First-principles data

- N3NbZr2 [P-3m1], on the lattice of Ti2NbN3: optB88-vdW density of states within about 0.2 eV of the Fermi level 0.305 states/eV per atom
- TaNbVN3 [P3m1], +1% uniaxial strain along [1-100]: MS2 density of states within about 0.2 eV of the Fermi level 0.088 states/eV per atom
- zinc blende indium bismuthide, +3% biaxial strain in the (110) plane: DFT-PBE (remark: doubtful) density of states within about 0.2 eV of the Fermi level 0.106 states/eV per atom
- Co3FeNi3Pd [P-4m2], +1.2% uniaxial strain along [001]: PW91 density of states within about 0.2 eV of the Fermi level 1.117 states/eV per atom, spin polarisation near the Fermi level -69.53 %, largest spin moment on one atom 2.620 μB
- LaYNi2O6 [P4/mmm]: TPSS density of states within about 0.2 eV of the Fermi level 0.230 states/eV per atom
- gold(I) chloride (AuCl) [Fm-3m]: PBE+SOC density of states within about 0.2 eV of the Fermi level 0.345 states/eV per atom, mean Fermi velocity 3.749 10⁵ m/s
- S2Se2TaW [P3m1], -3% biaxial strain in the (0001) plane: WC density of states within about 0.2 eV of the Fermi level 0.464 states/eV per atom
- mercury(I) oxide (Hg2O) [Pn-3m]: DFT-PBEsol (remark: doubtful) density of states within about 0.2 eV of the Fermi level 0.216 states/eV per atom
- AlCoNi [F-43m], -2.25% biaxial strain in the (001) plane: DFT-PBEsol density of states within about 0.2 eV of the Fermi level 1.559 states/eV per atom, mean Fermi velocity 1.648 10⁵ m/s, spin polarisation near the Fermi level -65.68 %, largest spin moment on one atom 0.703 μB
- B1 zirconium carbide: SCAN density of states within about 0.2 eV of the Fermi level 0.133 states/eV per atom
- Ag2Cu3InSn2 [Pm], +1% uniaxial strain along [010]: DFT-PBEsol density of states within about 0.2 eV of the Fermi level 0.311 states/eV per atom
- C2Ge2PbSi3 [P3m1]: GFN1-xTB (tight binding) density of states within about 0.2 eV of the Fermi level 0.215 states/eV per atom, elastic constant C11 185.2 GPa, elastic constant C12 115.7 GPa, elastic constant C13 44.34 GPa, elastic constant C33 174.4 GPa, elastic constant C44 -14.03 GPa
- Al3Co3NbTi [P-4m2]: DFT-PBEsol density of states within about 0.2 eV of the Fermi level 1.014 states/eV per atom, spin polarisation near the Fermi level -6.82 %, largest spin moment on one atom 0.776 μB
- ordered Hf0.5Ti0.5Si [Pmmn]: DFT-PBE density of states within about 0.2 eV of the Fermi level 0.460 states/eV per atom
- Ca3La3Sn2 [Pmmm]: DFT-PBEsol density of states within about 0.2 eV of the Fermi level 0.994 states/eV per atom
- HfRuSi4 [Amm2], at 4 GPa: BLYP (remark: doubtful) density of states within about 0.2 eV of the Fermi level 0.125 states/eV per atom
- S2SeSn4Te [Pm], on the lattice of Ge4S2SeTe: rev-vdW-DF2 density of states within about 0.2 eV of the Fermi level 0.083 states/eV per atom
- Cd2Cu2N [P4/mmm], at 6 GPa: DFT-r2SCAN density of states within about 0.2 eV of the Fermi level 0.341 states/eV per atom
- Si2Tc2Th [I4/mmm], -1.6% biaxial strain in the (001) plane: WC+SOC density of states within about 0.2 eV of the Fermi level 0.968 states/eV per atom
- MoN2V [P4/mmm]: revTPSS density of states within about 0.2 eV of the Fermi level 0.745 states/eV per atom, spin polarisation near the Fermi level 13.37 %, largest spin moment on one atom 0.910 μB
- Co5Fe [Cm]: DFT-PBEsol density of states within about 0.2 eV of the Fermi level 0.927 states/eV per atom, spin polarisation near the Fermi level -51.97 %, largest spin moment on one atom 2.394 μB
- C49 TiSi2 [Cmcm]: DFT-PBEsol density of states within about 0.2 eV of the Fermi level 0.262 states/eV per atom
- α-aluminum: DFT-r2SCAN density of states within about 0.2 eV of the Fermi level 0.362 states/eV per atom, mean Fermi velocity 15.39 10⁵ m/s
- CSi2 [P-3m1]: GFN1-xTB (tight binding) (remark: doubtful: it relaxed to a cell whose proportions differ from the given one's by over 8%) density of states within about 0.2 eV of the Fermi level 0.162 states/eV per atom
- MgLuIn3Tl3 [P-4m2], -0.5% biaxial strain in the (001) plane: DFT-PBEsol density of states within about 0.2 eV of the Fermi level 0.493 states/eV per atom, energy relative to the unstrained cell 0.056 meV/atom, mean in-plane stress, positive in tension -0.276 GPa
- gallium (Ga) [I-43d], -1% biaxial strain in the (111) plane: revPBE+D3(BJ) density of states within about 0.2 eV of the Fermi level 0.398 states/eV per atom
- ReSeSnTe3 [P3m1]: rev-vdW-DF2 density of states within about 0.2 eV of the Fermi level 0.664 states/eV per atom
- H2ScTa [Pmmm], -1.5% biaxial strain in the (001) plane: DFT-PBEsol density of states within about 0.2 eV of the Fermi level 0.365 states/eV per atom, mean Fermi velocity 3.545 10⁵ m/s, energy relative to the unstrained cell 3.720 meV/atom, mean in-plane stress, positive in tension -3.515 GPa
- cubic titanium hydride: DFT-PBE density of states within about 0.2 eV of the Fermi level 0.584 states/eV per atom, mean Fermi velocity 1.880 10⁵ m/s
- MoReS4 [P-6m2], on the lattice of MoReSe4: DFT (LDA) density of states within about 0.2 eV of the Fermi level 0.499 states/eV per atom
- Co2HfSi2 [I4/mmm]: DFT-PBEsol density of states within about 0.2 eV of the Fermi level 0.505 states/eV per atom
- Ag3Sb [Pmm2]: DFT-r2SCAN density of states within about 0.2 eV of the Fermi level 0.283 states/eV per atom, mean Fermi velocity 9.391 10⁵ m/s